Calculated properties

DFT (r2SCAN) gives Ga(Zn) in ordered ZnSe₀.₂₅S₀.₇₅ (P4̄3m) (1 in 16) a net spin moment of the cell of 0.926 μB and a largest spin moment on one atom of 0.202 μB. DFT (r2SCAN) predicts that the (100) surface of TaTe4 (P4/mcc) (13.3 Å film) has a surface energy of 0.1 J/m². DFT-PBE predicts that CSi3 (Fmm2) has a density of states within about 0.2 eV of the Fermi level of 0.114 states/eV per atom. DFT-PBE gives ZrTi2N3 (Immm) a formation energy of -1.7 eV per atom.